First-principles data

Formula; Space group; System; Method; ab-plane ρ × λ [10⁻¹⁶ Ω m²]; (ρλ)_c [10⁻¹⁶ Ω m²]
Ir; -; under biaxial strain of -1.5% in the (001) plane; GGA-PBE; 3.709; 3.423
Pt2Si; I4/mmm; -; r²SCAN; 17.14; 6.291